crystal  system  method  remark  result
amorphous phase of In-Ga-Zn-O with 1:2:1 cation stoichiometry  O atom (bonded to 1 In, 1 Ga and 1 Zn; 2.98 Å from the defect) at an O vacancy (charge 0; the missing O was bonded to 2 Ga and 1 Zn; nearest metals Zn at 1.6 Å, Ga at 1.6 Å, Ga at 1.6 Å, Ga at 3.1 Å and Ga at 3.3 Å)  HSE06 on r2SCAN geometries  such values missed their lab check; a learned potential made the glass  nuclear quadrupole coupling constant C_Q of ¹⁷O 5.54 MHz
the gas-phase dissociative electron attachment e⁻ + Ga(NH2)3 → Ga(NH2)2 + NH2⁻  -  r2SCAN-D4//ωB97X-D3(BJ)  not checked against measurements  reaction threshold energy from thermochemistry at 0 K 3.03 eV
gaseous Ru(allyl)  name: (allyl)ruthenium  CCSD(T)//ωB97X-D3(BJ)  not checked against measurements  vertical ionization potential 6.68 eV; adiabatic ionization energy 6.60 eV
NH3 on fluorinated α-Al2O3(0001) with 15.3 bridging F/nm²  undissociated, 0.73 molecules/nm²  r2SCAN+rVV10  -  net atoms-in-molecules (Bader) charge on the adsorbate 0.03 e; vacuum-level change caused by the adsorbate -0.50 eV